DFT results

HSE06 with spin–orbit coupling run on GaAs0.5Sb0.5/AlAs interface, coherently strained to (110)-oriented In0.05Ga0.95As finished: conduction-band offset (AlAs minus GaAs0.5Sb0.5) = 0.0524 eV, valence-band offset (GaAs0.5Sb0.5 minus AlAs) = 1.23 eV, computed bandgap of GaAs0.5Sb0.5 = 0.705 eV, computed bandgap of AlAs = 1.99 eV
HSE06 with spin–orbit coupling run on InAs/In0.5625Al0.4375As0.875Sb0.125 interface, coherently strained to (001)-oriented In0.75Al0.25As finished: conduction-band offset (In0.5625Al0.4375As0.875Sb0.125 minus InAs) = 0.559 eV, valence-band offset (InAs minus In0.5625Al0.4375As0.875Sb0.125) = 0.123 eV, computed bandgap of InAs = 0.316 eV, computed bandgap of In0.5625Al0.4375As0.875Sb0.125 = 0.998 eV
a dielectric-dependent hybrid with spin–orbit coupling run on AgNbO3/SrTiO3 on SrTiO3(001) (remark: this method failed a lab check: barrier for electrons) finished: conduction-band offset (SrTiO3 minus AgNbO3) = 0.667 eV
HSE06 with spin–orbit coupling run on In0.375Ga0.625As0.875Sb0.125/In0.625Ga0.375As on InP(001) finished: conduction-band offset (In0.625Ga0.375As minus In0.375Ga0.625As0.875Sb0.125) = -0.108 eV, valence-band offset (In0.375Ga0.625As0.875Sb0.125 minus In0.625Ga0.375As) = 0.142 eV, computed bandgap of In0.375Ga0.625As0.875Sb0.125 = 0.502 eV, computed bandgap of In0.625Ga0.375As = 0.536 eV
HSE06 with spin–orbit coupling run on In0.1875Ga0.8125As0.25Sb0.75/AlAs0.5Sb0.5 interface, coherently strained to (001)-oriented In0.5Ga0.5As finished: conduction-band offset (AlAs0.5Sb0.5 minus In0.1875Ga0.8125As0.25Sb0.75) = 0.303 eV, valence-band offset (In0.1875Ga0.8125As0.25Sb0.75 minus AlAs0.5Sb0.5) = 0.790 eV, computed bandgap of In0.1875Ga0.8125As0.25Sb0.75 = 0.460 eV, computed bandgap of AlAs0.5Sb0.5 = 1.55 eV
HSE06 with spin–orbit coupling run on In0.75Al0.25As/In0.1875Al0.0625Ga0.75Sb on In0.75Al0.25As(110) finished: conduction-band offset (In0.1875Al0.0625Ga0.75Sb minus In0.75Al0.25As) = 0.526 eV, valence-band offset (In0.75Al0.25As minus In0.1875Al0.0625Ga0.75Sb) = -0.911 eV, computed bandgap of In0.75Al0.25As = 0.848 eV, computed bandgap of In0.1875Al0.0625Ga0.75Sb = 0.462 eV
HSE06 with spin–orbit coupling run on InAs/In0.375Al0.625As0.125Sb0.875 on In0.875Al0.125As(001) finished: conduction-band offset (In0.375Al0.625As0.125Sb0.875 minus InAs) = 1.32 eV, valence-band offset (InAs minus In0.375Al0.625As0.125Sb0.875) = -0.442 eV, computed bandgap of InAs = 0.308 eV, computed bandgap of In0.375Al0.625As0.125Sb0.875 = 1.18 eV
HSE06 with spin–orbit coupling run on In0.75Ga0.25As/In0.4375Al0.0625Ga0.5As interface, coherently strained to (001)-oriented InP finished: conduction-band offset (In0.4375Al0.0625Ga0.5As minus In0.75Ga0.25As) = 0.222 eV, valence-band offset (In0.75Ga0.25As minus In0.4375Al0.0625Ga0.5As) = 0.0802 eV, computed bandgap of In0.75Ga0.25As = 0.448 eV, computed bandgap of In0.4375Al0.0625Ga0.5As = 0.751 eV
HSE06 with spin–orbit coupling run on InAs0.25P0.75/Ge on In0.315Ga0.685As(110) (remark: this method failed a lab check: barrier for electrons) finished: conduction-band offset (Ge minus InAs0.25P0.75) = -0.165 eV
HSE06 with spin–orbit coupling run on GaAs0.5625P0.4375/In0.5Ga0.5P interface, coherently strained to (001)-oriented GaAs finished: conduction-band offset (In0.5Ga0.5P minus GaAs0.5625P0.4375) = -0.0683 eV, valence-band offset (GaAs0.5625P0.4375 minus In0.5Ga0.5P) = 0.337 eV, computed bandgap of GaAs0.5625P0.4375 = 1.67 eV, computed bandgap of In0.5Ga0.5P = 1.94 eV
HSE06 with spin–orbit coupling run on InAs0.75P0.25/In0.5Al0.5As interface, coherently strained to (001)-oriented In0.75Al0.25As finished: conduction-band offset (In0.5Al0.5As minus InAs0.75P0.25) = 0.543 eV, valence-band offset (InAs0.75P0.25 minus In0.5Al0.5As) = 0.151 eV, computed bandgap of InAs0.75P0.25 = 0.555 eV, computed bandgap of In0.5Al0.5As = 1.25 eV
HSE06 with spin–orbit coupling run on In0.375Al0.5Ga0.125N/In0.0625Al0.9375N interface, coherently strained to (0001)-oriented GaN finished: conduction-band offset (In0.0625Al0.9375N minus In0.375Al0.5Ga0.125N) = 1.53 eV, computed bandgap of In0.375Al0.5Ga0.125N = 2.47 eV, computed bandgap of In0.0625Al0.9375N = 4.72 eV
HSE06 with spin–orbit coupling run on AlAs0.875P0.125/ZnS0.25Te0.75 interface, coherently strained to (110)-oriented Zn0.75Cd0.25Se (remark: this method failed a lab check: barrier for electrons) finished: conduction-band offset (ZnS0.25Te0.75 minus AlAs0.875P0.125) = 0.299 eV
a dielectric-dependent hybrid with spin–orbit coupling run on β-Al0.25In0.25Ga1.5O3/β-Al1.25In0.25Ga0.5O3 on β-Al0.5Ga1.5O3(−201) finished: conduction-band offset (β-Al1.25In0.25Ga0.5O3 minus β-Al0.25In0.25Ga1.5O3) = 0.664 eV, computed bandgap of β-Al0.25In0.25Ga1.5O3 = 5.12 eV, computed bandgap of β-Al1.25In0.25Ga0.5O3 = 6.02 eV
a dielectric-dependent hybrid with spin–orbit coupling run on β-Al0.5In0.25Ga1.25O3/β-Al1.25In0.25Ga0.5O3 interface, coherently strained to (−201)-oriented β-Al0.75Ga1.25O3 finished: conduction-band offset (β-Al1.25In0.25Ga0.5O3 minus β-Al0.5In0.25Ga1.25O3) = 0.509 eV, computed bandgap of β-Al0.5In0.25Ga1.25O3 = 5.25 eV, computed bandgap of β-Al1.25In0.25Ga0.5O3 = 6.05 eV
HSE06 with spin–orbit coupling run on GaP0.3125Sb0.6875/Ge0.875Sn0.125 on In0.35Ga0.65As(110) (remark: this method failed a lab check: barrier for electrons) finished: conduction-band offset (Ge0.875Sn0.125 minus GaP0.3125Sb0.6875) = -0.585 eV
HSE06 with spin–orbit coupling run on In0.5Ga0.5As0.9375Sb0.0625/Al0.0625Ga0.9375As0.875Sb0.125 interface, coherently strained to (001)-oriented InP finished: conduction-band offset (Al0.0625Ga0.9375As0.875Sb0.125 minus In0.5Ga0.5As0.9375Sb0.0625) = 0.240 eV, valence-band offset (In0.5Ga0.5As0.9375Sb0.0625 minus Al0.0625Ga0.9375As0.875Sb0.125) = -0.137 eV, computed bandgap of In0.5Ga0.5As0.9375Sb0.0625 = 0.562 eV, computed bandgap of Al0.0625Ga0.9375As0.875Sb0.125 = 0.666 eV
HSE06 with spin–orbit coupling run on Al0.8125Ga0.1875As0.3125P0.6875/Ge interface, coherently strained to (110)-oriented Ge (remark: this method failed a lab check: barrier for electrons) finished: conduction-band offset (Ge minus Al0.8125Ga0.1875As0.3125P0.6875) = 0.0814 eV
HSE06 with spin–orbit coupling run on Zn0.5Cd0.5Te/MgSe0.25Te0.75 interface, coherently strained to (001)-oriented Zn0.5Cd0.5Te finished: conduction-band offset (MgSe0.25Te0.75 minus Zn0.5Cd0.5Te) = 0.481 eV, valence-band offset (Zn0.5Cd0.5Te minus MgSe0.25Te0.75) = 0.806 eV, computed bandgap of Zn0.5Cd0.5Te = 1.56 eV, computed bandgap of MgSe0.25Te0.75 = 2.84 eV
HSE06 with spin–orbit coupling run on In0.4375Ga0.5625Sb/AlSb interface, coherently strained to (001)-oriented In0.25Al0.75Sb finished: conduction-band offset (AlSb minus In0.4375Ga0.5625Sb) = 0.669 eV, valence-band offset (In0.4375Ga0.5625Sb minus AlSb) = 0.446 eV, computed bandgap of In0.4375Ga0.5625Sb = 0.256 eV, computed bandgap of AlSb = 1.37 eV
a dielectric-dependent hybrid with spin–orbit coupling run on AgNbO3/CaSnO3 interface, coherently strained to (001)-oriented SrTiO3 (remark: this method failed a lab check: barrier for electrons) finished: conduction-band offset (CaSnO3 minus AgNbO3) = 1.36 eV
HSE06 with spin–orbit coupling run on In0.75Ga0.25As0.75Sb0.25/Al0.5Ga0.5As0.375Sb0.625 interface, coherently strained to (001)-oriented InP finished: conduction-band offset (Al0.5Ga0.5As0.375Sb0.625 minus In0.75Ga0.25As0.75Sb0.25) = 1.05 eV, valence-band offset (In0.75Ga0.25As0.75Sb0.25 minus Al0.5Ga0.5As0.375Sb0.625) = 0.0919 eV, computed bandgap of In0.75Ga0.25As0.75Sb0.25 = 0.201 eV, computed bandgap of Al0.5Ga0.5As0.375Sb0.625 = 1.34 eV
HSE06 with spin–orbit coupling run on In0.4375Ga0.5625As0.4375Sb0.5625/Al0.6875Ga0.3125Sb on InAs(001) finished: conduction-band offset (Al0.6875Ga0.3125Sb minus In0.4375Ga0.5625As0.4375Sb0.5625) = 0.911 eV, valence-band offset (In0.4375Ga0.5625As0.4375Sb0.5625 minus Al0.6875Ga0.3125Sb) = 0.0804 eV, computed bandgap of In0.4375Ga0.5625As0.4375Sb0.5625 = 0.307 eV, computed bandgap of Al0.6875Ga0.3125Sb = 1.30 eV
HSE06 with spin–orbit coupling run on In0.8125Ga0.1875As0.6875P0.3125/In0.3125Al0.6875As0.8125P0.1875 interface, coherently strained to (001)-oriented InP finished: conduction-band offset (In0.3125Al0.6875As0.8125P0.1875 minus In0.8125Ga0.1875As0.6875P0.3125) = 0.761 eV, valence-band offset (In0.8125Ga0.1875As0.6875P0.3125 minus In0.3125Al0.6875As0.8125P0.1875) = 0.248 eV, computed bandgap of In0.8125Ga0.1875As0.6875P0.3125 = 0.728 eV, computed bandgap of In0.3125Al0.6875As0.8125P0.1875 = 1.74 eV